Computed values

We ran HSE06 on AgScTe$_2$ [R$\bar{3}$m] and found that its theoretical minimum vertical gap between the valence and conduction bands is 1.72 eV.
We ran the learned potential PET-OMATPES, at its own relaxed structure and not DFT's on La$_2$NiCu$_2$Bi$_4$ [P4mm] and found that its average atomic volume at the MLIP-relaxed geometry is 24.68 Å³/atom, its formation energy E$_f$ from a purely MLIP-based relaxation is -0.500 eV per atom and its ΔE$_{hull}$ from MLFF-only structural relaxation is 77 meV/atom.
When NaPb$_2$SbS$_4$ [Fmm2] is calculated with r2SCAN, averaged at 300 K, the ⟨m$_h$*⟩ is 0.25 m₀.
We ran r2SCAN+rVV10, for the best-conducting or the mean polarisation on Y$_2$GaS$_2$ [P4/nmm] and found that its lowest plasmon energy (best-conducting or mean polarization) is 17.51 eV.
We ran r2SCAN+rVV10 on TaWO$_5$(OH) [P1] and found that its heat of formation is -2.41 eV per atom.
When Zr$_5$HTe$_4$ [I4/m] is calculated with optB86b-vdW, the net magnetic moment μ is 0.00 μB/atom.
When Bi$_2$Si$_3$O$_6$(BO$_3$)$_2$ [I2$_1$3] is calculated with r²SCAN, the net magnetic moment μ is 0.00 μB/atom.
When tungsten oxytribromide [Immm] is calculated with r²SCAN, the mean atomic volume is 26.9 Å³/atom.
When CuSeCN [P63mc] is calculated with HSE06, the theoretical band gap E$_g$ is 3.10 eV.
When LiCa$_2$NS [P4/mmm] (gap: own, wavelength: 589, thickness: 500) is calculated with r2SCAN with independent particles and r2SCAN's gap, the spread of the absorption onset energy E$_{onset}$ between polarisations is 1.04 eV, the optical absorption coefficient α at 589 nm is 1.61 per μm, the theoretical maximum solar cell efficiency for a film 500 nm thick is 24.7 % and the ε$_∞$ (IPA) is 5.46.
When YZnAsO [P4/nmm] is calculated with r2SCAN+rVV10, the density is 6.00 g/cc, the energy relative to competing phases is -41 meV/atom and the cohesive energy E$_c$ is 5.05 eV per atom.
When sodium tin trichloride [R3c] is calculated with PBEsol, the mean atomic volume is 28.2 Å³/atom.